DFT results

Q: What does r2SCAN+rVV10 shifted to the HSE06 gap give for Br8K2NaPa (No. 10)?
A: The static refractive index n(0) is 1.76, the ion-clamped dielectric constant is 3.10, the optical constant n at 589 nm is 1.84, the birefringence in the long-wavelength limit is 0.032, the birefringence at 589 nm is 0.066 and the absorption threshold for vertical transitions at α = 1 μm⁻¹ is 2.51 eV.